Computed values

HISS gives a V_O–Cl complex near the Al2O3/cation-terminated In0.5Ga0.5As(001) interface (0.1 Å into the In0.5Ga0.5As from interface 1, the upper cation-terminated (001) face of In0.5Ga0.5As against Al2O3) (remark: one site in one model; shallow levels aren't counted; includes a wider rearrangement of the stack) a stable charge across the gap of In0.5Ga0.5As of 1 e.

HSE06 predicts that an H interstitial near the interface of fully strained In0.5Ga0.5As on InP(001) (3.1 Å into the In0.5Ga0.5As from interface 1, bonded to 1 As at charge +1, bonded to 1 Ga at charge -1) (remark: one site in one model; shallow levels aren't counted) has a stable charge across the gap of In0.5Ga0.5As of 1 e.